DFT results

compound; symmetry; system; theory; remark; surface energy γ [J m⁻²]
cesium tellurate (Cs2TeO4); Pnma; (100) slab; r2SCAN+rVV10; -; 0.35
Ag3HgAl2(0001) surface; P-6m2; -; r²SCAN; -; 0.72
WMoO6(001) surface; P-1; -; r2SCAN+U+rVV10; -; 0.46
Sr2ZrGeO6(103) surface; I4/m; -; r²SCAN; -; 1.39
AcCu3(0001) surface; R-3m; -; r2SCAN+rVV10; -; 1.24
Na2Cu(SO4)2(20-1) surface; C2/m; -; r2SCAN+U; -; 0.25
MgV2O4(OH)4; C2; (10-1) surface; r2SCAN+rVV10; -; 0.54
TaNb4S4; R3m; (01-18) surface; r²SCAN; -; 1.29
TaW2Mo; P1; (201) surface; r²SCAN; -; 3.28
Ta4N5(130) surface; I4/m; -; r²SCAN; -; 1.57
Ta2Fe3GaAs(0001) surface; R3m; spin-restricted; r²SCAN; may be polar; 1.84
Mg3BSb3; P63/m; (11-20) surface; r2SCAN+rVV10; -; 0.39
Rh2InGa(221) surface; Fm-3m; -; r²SCAN; -; 1.40
TbYSb2(10-14) surface; R-3m; -; r2SCAN+rVV10; -; 0.76
Na4Cu6Mg2As4S13(110) surface; I-42m; -; r²SCAN; -; 0.35
Hg8Cd7PtO16(10-2) surface; P2_1/c; -; r²SCAN; -; 0.54
ZnBe2Te3(010) surface; Cc; -; r²SCAN; -; 0.38
VRu3Ir2(110) surface; Cmcm; -; r²SCAN; -; 2.97
MgAl2SiP4(230) surface; Pmn2_1; -; r²SCAN; -; 0.87
Hf4Hg3PbN2(0001) surface; P-3m1; -; r²SCAN; -; 0.52
BaMgHfSe4(011) surface; Pnma; -; r²SCAN; -; 0.62
Rb4Ag2H3I4F5; P1; (1-10) surface; r2SCAN+rVV10; perhaps lowered by a distortion; 0.29
Al5GeP4; R3m; (11-20) surface; GGA-PBEsol; -; 0.91
Nb3V2Ge3C; P63/mcm; (10-10) surface; r2SCAN+rVV10; -; 2.23